DFT results

* reaction Ir(acac)(CO)2* → Ir(CH3C(O)CC(CH3)O)(CO)2* + H* on Ir(211), acac: acetylacetonate: r2SCAN+rVV10//rev-vdW-DF2 (remark: this method puts whole depositions too far uphill) reaction energy with each species adsorbed separately -0.48 eV
* wurtzite AlN (0001) slab model (space group P63mc, 2 cation layers, no substrate), 2 by 2 cell, the positive face taking up 3 F⁻ and the negative face the same number of H⁺ for every 33 Å²: r2SCAN on r2SCAN+rVV10 geometries (remark: not checked against measurements; rough, as the bare film leaves this phase) E_ads per charge pair put on the faces of the bare film by taking up HF (negative if favourable) -2.185 eV
* gas-phase dissociative ionization e⁻ + Si(nPr)F3 → SiF3⁺ + nPr + 2 e⁻: r2SCAN-D4//ωB97X-D3(BJ) (remark: not checked against measurements) thermochemical threshold E_th(0 K) 13.11 eV
* polar orthorhombic (Pca21) Hf0.5Zr0.5O2 with S on 6.25% of the anion sites, zero pressure, one Hf16Zr16O60S4 SQS: r2SCAN+rVV10 (remark: not checked against measurements) computed bandgap energy (counting any defect levels) 2.97 eV
* the reactant complex of the gas-phase oxidative addition Ir(C2H4)Cp + H2O → IrH(C2H4)Cp(OH), singlet: ωB97M-V//ωB97X-D3(BJ) (remark: not checked against measurements) enthalpy relative to the separated reactants at 298 K -66.4 kJ/mol
* amorphous GaZnO_x (Ga/Zn = 1/2), Zn atom (neighbours O at 1.91, 1.91 and 2.10 Å; nearest metal Zn at 2.77 Å; 2.08 Å from the defect) with the most spin in its sphere at an O vacancy (charge +1; the missing O was bonded to 4 Zn; nearest metals Zn at 1.8 Å, Zn at 2.0 Å, Zn at 2.1 Å, Ga at 2.9 Å and Zn at 3.0 Å): r2SCAN (remark: not checked against measurements; a learned potential made the glass; the isotropic part lacks core polarization; this form is never the stable one in HSE06) ⁶⁷Zn isotropic hyperfine parameter A_iso 184 MHz, ⁶⁷Zn HFC tensor principal value of least magnitude 174 MHz, principal value of A(⁶⁷Zn) with the second-largest magnitude 178 MHz, ⁶⁷Zn hyperfine principal value (largest in magnitude) 201 MHz
* amorphous Y2O3, reaction Y-O + HF → Y-F + H-O of one molecule with one Y-O bond, at one 3.91 Å bond picked for a low transition state, with the attacked Y bonded to 5 O, and the leaving O to 3 Y at angles of 81°, 89° and 136° to the bond, in the product: r2SCAN+rVV10 (remark: a learned potential made the glass; other bonds change too; the molecule falls apart with no barrier; the attacked bond doesn't fully break) net Bader charge of the yttrium atom under attack 2.17 e, atoms-in-molecules (AIM) net charge of the leaving oxygen -1.45 e, Bader charge on the F atom of the molecule -0.84 e, Bader effective charge of the H atom that undergoes transfer 0.67 e
* CoCp2 adsorbed on bare Si(100), with buckled dimers (p(2×2)), adsorbed without dissociation, 0.85/nm²: r2SCAN+rVV10 (remark: this method missed its lab check; partly dissociated, with a bond stretched by over 18%) electronic adsorption energy ΔE_ads, exothermic negative -2.42 eV